First-principles data

adsorbed CH3NC(CH3)NCH on Ru(10-15)
functional: rev-vdW-DF2
adsorbate net charge from Bader charge analysis: -0.69 e
adsorption-induced work function shift Δφ for a surface area of 1.35 nm² per adsorbate: -0.78 eV
top harmonic vibrational frequency of the adsorbed species: 3047 cm^-1

H/Si0.5Ge0.5(100)-(2×1) at a coverage of one H on each dimer atom, etch step (*Si)2(*SiH)Ge(OH) + H2O(g) + H2O(g) → (*Si)(*SiH)Ge(OH)2 + *SiH + H2O(g) (H2O breaking the Ge-Si back bond, with a second H2O as the proton's relay), at the Ge that starts bonded to O at 1.81, Si at 2.40, Si at 2.41 and Si at 2.46 Å, whose 2.41 Å bond breaks, 1.22 nm² cell
functional: r2SCAN+rVV10
remark: one random arrangement of the alloy
Ge-O distance at the transition state (a bond that the reaction forms): 1.86 Å
O-H distance at the transition state (a bond that the reaction forms): 1.05 Å
Si-H distance at the transition state (a bond that the reaction forms): 1.79 Å
O-H distance at the transition state (a bond that the reaction breaks, shorter of two): 1.24 Å
O-H distance at the transition state (a bond that the reaction breaks, longer of two): 1.42 Å
scissile Ge–Si bond length in the transition structure: 3.33 Å

substitutional Nb on the Mo site with an adjacent H adatom in freestanding single-layer 2H-MoSe2
functional: HSE06
remark: the same atoms are lower as another defect; not checked against measurements
formation energy when neutral (from bcc Nb, H2 gas and bcc Mo): -0.11 eV

indium gallium oxide (amorphous, 3 In per 1 Ga), In atom (with a share of the trapped electrons; neighbours O at 2.04, 2.11 and 2.16 Å; nearest metal In at 2.84 Å; 3.18 Å from the defect) at interstitial H (charge -1; as a hydroxyl; nearest metals In at 2.6 Å, In at 2.6 Å, In at 2.7 Å, Ga at 2.8 Å and Ga at 2.9 Å)
functional: HSE06 ΔSCF on r2SCAN geometries
remark: not checked against measurements; a learned potential made the glass; it may ionize in a larger cell; metals trap two of the electrons, and in HSE06 such forms are almost never as stable as charge +1; without the cell's charged background, about 0.2 eV higher per unit of positive charge
ΔBE(In 3d) relative to the In mean in the defect-free film: -0.59 eV

gas-phase reaction GaMe(OH)2 → GaMe(OH) + OH
functional: PBE0-D3(BJ)
d_reactant(Ga-O), leaving ligand: 1.785 Å
total WMBO to the leaving ligand: 0.84
relaxed force constant of the breaking bond: 358 N/m
QTAIM charge of the leaving ligand in the reactant: -0.66 e
unrelaxed electronic dissociation energy: 440 kJ/mol

gaseous AlBrI⁻, singlet, anion of: bromoiodoaluminium
functional: ωB97X-D3(BJ)
harmonic frequency ω_1 (of 3 modes, lowest first): 76 cm^-1
harmonic frequency ω_2 (of 3 modes, lowest first): 248 cm^-1
harmonic frequency ω_3 (of 3 modes, lowest first): 296 cm^-1

low-density non-crystalline InGaZnO4 (mass density 4.75 g/cm³), hydroxyl's H at interstitial H (charge -1; with two electrons trapped on metals)
functional: HSE06 on r2SCAN geometries
remark: such values missed their lab check, which had only other elements; a learned potential made the glass; some sites may ionize in a larger cell; some sites include a lasting rearrangement of the glass; most sites are probably less stable than at charge +1
average absolute value of C_Q(²H) across 32 sites: 0.256 MHz
minimum magnitude of the ²H quadrupolar coupling constant C_Q over 32 sites: 0.161 MHz
largest absolute ²H quadrupole coupling constant C_Q among 32 sites: 0.321 MHz
variability (1 SD) in the magnitude of the ²H QCC (C_Q) across 32 sites: 0.048 MHz
²H quadrupole coupling e²qQ/h (C_Q), average magnitude over the 4 sites with the H-bearing O bonded to 2 In and 1 Zn: 0.293 MHz
²H quadrupole coupling e²qQ/h (C_Q), average magnitude over the 6 sites with the H-bearing O bonded to 1 In and 1 Ga: 0.221 MHz

amorphous multicomponent oxide with In, Ga and Zn cations in a mole ratio of 3:1:1, In atom (with a share of the trapped electrons; neighbours O at 2.12, 2.16, 2.18 and 2.57 Å; nearest metal Zn at 2.93 Å; 1.77 Å from the defect) at an O vacancy (charge 0; the missing O was bonded to 2 In and 2 Zn; nearest metals In at 1.8 Å, Zn at 2.0 Å, Zn at 2.1 Å, In at 2.4 Å and Zn at 3.2 Å)
functional: LAK ΔSCF on r2SCAN geometries
remark: not checked against measurements; a learned potential made the glass
ΔBE(In 3d) relative to the In mean in the defect-free film: -0.52 eV

quartz (SiO2) (P3221), aluminum–fluorine defect pair (Al_Si–F_O), charge 0, C1 symmetry
functional: PBEsol at r2SCAN's lattice
mean separation of the defect's aluminum atom from 3 neighbouring oxygen atoms: 1.700 Å
F–Si bond length at the defect: 1.664 Å

diamond cubic Si (Fd-3m), N on Si's site next to interstitial C, charge -1, C1 symmetry, atom: the defect's N, with 3 Si as neighbours
functional: r2SCAN
largest principal self-force constant with all other atoms frozen: 29.4 eV/Å²
middle eigenvalue of the on-site force-constant matrix with all other atoms held fixed: 21.8 eV/Å²
on-site IFC (softest axis, other atoms fixed): 4.45 eV/Å²

pristine Ir(111), surface Ir atom (bonded to 9 Ir, and to 2 C of the adsorbate; 0.1 Å above the adsorbate-free surface's top heavy atom; one of 2 alike) beside intact adsorbed benzene, coverage 0.98 per nm²
functional: RPBE ΔSCF on r2SCAN+rVV10 geometries
remark: its lab check passed, but had no case like this
Ir 4f7/2 XPS peak position on a Fermi-referenced binding-energy scale calibrated with one measured line: 60.64 eV
E_B(Ir 4f7/2) − E_B(substrate Ir 4f7/2): -0.17 eV

O_i defect in amorphous In-Zn oxide, cation ratio In:Zn = 5:1, at a site where it rests at charge 0 as a peroxide ion, with O bonded to In at 2.19 Å, In at 2.20 Å, In at 2.64 Å, and O bonded to In at 2.13 Å, In at 2.29 Å
functional: DD-PBE0
remark: a learned potential made the glass; not checked against measurements, and a related check on crystals missed; a single hole may be bound too weakly; one site in one model; includes a lasting rearrangement of the glass
trap depth E_c − E_t (0/-1): 0.18 eV
acceptor ionization energy (0/-1): 2.36 eV

a 5-atom Mo cluster on hydroxylated monoclinic HfO2(-111), with 2.3 terminal OH and 2.3 bridging OH per nm², lowest flat-lying form
functional: r2SCAN+rVV10
remark: the flat form isn't level
minimum Mo-Mo interatomic distance in the cluster: 2.08 Å
nearest-neighbor distance to a surface O atom: 2.08 Å
cluster charge by Bader (QTAIM) partitioning: 0.75 e
net Hirshfeld spin moment of the cluster: 0.0 μ_B
cluster adhesion energy referenced to the unrelaxed gas-phase cluster in its supported shape (positive means bound): 6.64 eV

the reaction CCHCHCHC* → CCHCHCC* + H* on Al/Ir-terminated IrAl(110)
functional: r2SCAN+rVV10//rev-vdW-DF2
remark: the same calculation in rev-vdW-DF2 missed its lab check
forward activation barrier from the adsorbed reactant: 1.96 eV

antimony-doped Hf0.5Zr0.5O2, monoclinic P21/c polymorph, 12.5% cation-site substitution, 3.12% of O sites vacant as compensation, stress-free, one quasi-random Hf14Zr14Sb4O62 cell
functional: r2SCAN
remark: not checked against measurements
energy relative to the polar orthorhombic Pca2_1 phase: -34.0 meV per formula unit

reaction C3F3(g) + e⁻ → CFCCF⁺(g) + F⁻(g) + e⁻, parent molecule: trifluoropropargyl radical
functional: PBE0-D3(BJ)//ωB97X-D3(BJ)
remark: not checked against measurements
thermochemical reaction threshold ΔE(0 K): 10.38 eV

the second transition state in the aqueous cleavage of the Si-O bond of Si(CH3)(OH)2-OH (a cluster model of a low-k organosilicate) by H3PO4, 3 further explicit waters, etchant at 1 mol/L, associative path; at this point: Si-O breaks
functional: ωB97M-V/SMD//B3LYP-D4
Wiberg bond order (WBO) of the silicon–oxygen bond to the leaving group: 0.18
intrinsic atomic orbital (IAO) charge on the Si center: 1.81 e
q_IAO(leaving O): -0.76 e

6-atom Rh nanocluster on the hydroxylated α-Al2O3(0001) surface carrying 15.3 bridging OH per nm², unreacted with the surface
functional: rev-vdW-DF2
remark: the same calculation in r2SCAN+rVV10 missed its lab check; the flat form isn't level
energy of the heaped or upright form less the flat-lying form: -2.44 eV

interstitial F in a stack of amorphous Al2O3 between W(110) electrodes with 6.2 more O per nm², 1.8 Å from the electrode's outer plane at interface 1, 8.8×10¹³ per cm²
functional: PBEsol
remark: one site in one model
electrons donated by the defect to the electrode (Bader): -0.56
net atomic charge of F from Bader analysis: -0.79 e

gas-phase dissociative ionization e⁻ + SiMe(NC4H8) → Si(NC4H8) + CH3⁺ + 2 e⁻, ligand: pyrrolidino
functional: CCSD(T)//ωB97X-D3(BJ)
remark: not checked against measurements
thermochemical reaction threshold ΔE(0 K): 12.88 eV

lone Na atom on free-standing graphene with a single C vacancy, strained by +2% biaxially, at the transition state for passing through
functional: r2SCAN+rVV10
remark: the saddle is unconfirmed
distance from the sheet's mid-plane: 0.02 Å
Bader charge on the Na atom: 0.81 e
local magnetic moment on the Na atom from Hirshfeld partitioning: 0.08 μ_B
total magnetization: 1 μ_B
closest Na–C distance: 1.95 Å
deformation energy of the sheet: 3.06 eV

Mo(110) with one threefold-site O atom per two top-layer Mo atoms (2×1 periodicity), Zr atom (in C9H17N2Zr; bonded to 2 N and 5 C, and to 2 O of the surface) of reacted ZrCp(NMe2)3 (split into C9H17N2Zr (on Mo and O) and C2H6N (on Mo)), coverage 0.89 per nm²
functional: r2SCAN ΔSCF on r2SCAN+rVV10 geometries
remark: not checked against measurements; other products may be lower; less sure for a transition metal in a compound
core-level Zr 3d5/2 binding-energy shift (relative to Zr bonded to 3 N and 5 C in gaseous ZrCp(NMe2)3, after adding the adsorbate-free surface's work function): 0.56 eV
initial-state part of the Zr 3d5/2 shift (relative to Zr bonded to 3 N and 5 C in gaseous ZrCp(NMe2)3, after adding the adsorbate-free surface's work function): 2.70 eV
final-state (screening) part of the Zr 3d5/2 shift (relative to Zr bonded to 3 N and 5 C in gaseous ZrCp(NMe2)3, after adding the adsorbate-free surface's work function): -2.14 eV

wurtzite GaN with Mg on 8.33% of the cation sites and Si on 8.33% of the cation sites, (0001) film at -2% biaxial strain, one quasi-random Ga40Mg4Si4N48 cell, single domain
functional: LDA
remark: not checked against measurements
elastic stiffness constant C11: 387 GPa
elastic stiffness constant C12: 165 GPa
elastic stiffness constant C13: 110 GPa
elastic stiffness constant C33: 429 GPa
elastic stiffness constant C44: 88 GPa

amorphous indium gallium zinc oxide (In:Ga:Zn = 1:4:1 in atomic ratio) with interstitial oxygen, at a site where it rests at charge 0 as a peroxide ion, with O bonded to Ga at 1.95 Å, Ga at 2.09 Å, and O bonded to Ga at 1.92 Å, Ga at 1.96 Å, Fermi level at the conduction band minimum, against ½O2
functional: r2SCAN
remark: a learned potential made the glass; not checked against measurements, and a related check on crystals missed; a single hole may be bound too weakly; one site in one model
energy of formation for charge state -1: -0.08 eV

rutile GeO2, vacancy on the germanium sublattice, charge -2, spin 1, about Ci symmetry, nucleus: O with 2 Ge at 1.77 to 1.78 Å, 2.77 Å from the atom with the most spin, mean of 2 alike
functional: DD-PBE0 on HSE06 geometries
remark: the sign means little, as η is near 1
quadrupolar coupling constant χ of oxygen-17: -6.89 MHz

gas-phase reaction SiCl(CH3)3 + Si(OH)3(Si(OH)3) → Si(CH3)3(Si(OH)3) + SiCl(OH)3, second reactant: a molecular model of an oxygen vacancy, which is an Si-Si bond; surface modeled: silica
functional: ωB97M-V//ωB97X-D3(BJ)
remark: not checked against measurements; another of the model's groups binds in the highest saddle, which may lie too low
ΔH‡(298 K) relative to separated reactants on the singlet surface: 204.3 kJ/mol

hcp Ru(11-20) under a thin melt-quenched Ta layer, layer of 26 atoms per nm², mean of 2 samples, 80 Å² surface cell
functional: r2SCAN
remark: not checked against measurements; a learned potential made the layer; so thin a layer can crystallize, which makes the result depend on the cell
share of surface-reflected electrons that conserve k∥: 0.74
fraction of electrons undergoing interband reflection: 0.40

one Mg atom on substrate-free graphene with a V_6 hole (one C6 ring removed) and one H attached to each of its 6 rim atoms
functional: r2SCAN+rVV10
remark: this method missed its lab check
maximum binding energy over all sites, relative to the free atom (positive = bound): 0.22 eV
saddle-point energy for permeation relative to the free atom: 1.89 eV
energy change on moving one Mg atom from the bulk to its most stable site: 1.60 eV
energy relative to bulk Mg at the transition state for passing through: 3.71 eV
energy relative to an adatom on the pristine sheet at its deepest site: -0.08 eV
energy change from an adatom on the pristine sheet to the transition state for crossing the sheet: 2.04 eV

gaseous SnH2Me2, name: dihydridodimethyltin
functional: ωB97M-V//ωB97X-D3(BJ)
remark: the ion is at best metastable
RMS radius of the excess-electron orbital in the relaxed anion: 2.5 Å

gaseous P(CF3)3⁻, doublet, anion of: tris(trifluoromethyl)phosphine
functional: ωB97X-D3(BJ)
Hirshfeld partial charge on phosphorus: -0.14 e
least positive Hirshfeld charge on one trifluoromethyl ligand: -0.32 e
most positive Hirshfeld charge on one trifluoromethyl ligand: -0.23 e
spin population (Hirshfeld) of the phosphorus atom: 0.52
lowest Hirshfeld spin population on one trifluoromethyl ligand: 0.03
highest Hirshfeld spin population on one trifluoromethyl ligand: 0.23

Ti substituting for Ni at the Σ5 (310)[001] symmetric tilt grain boundary in CsCl-type NiAl, 3.86 solute atoms per nm²
functional: PBEsol + Landauer transport
remark: the same calculation in r2SCAN missed its lab check on pure metals' clean boundaries; may not be converged
excess specific resistance relative to the clean boundary: 0.546 fΩ m²
resistance–area product (RA): 1.10 fΩ m²
R̄: 52.6 %
areal Landauer conductance: 0.4772 ×10¹⁵ S/m²

gaseous YH2, name: yttrium dihydride
functional: ωB97X-D3(BJ)
Hirshfeld partial charge on yttrium: 0.53 e
Hirshfeld charge on each H atom: -0.27 e
spin population (Hirshfeld) of the yttrium atom: 0.96
Hirshfeld spin on each H: 0.02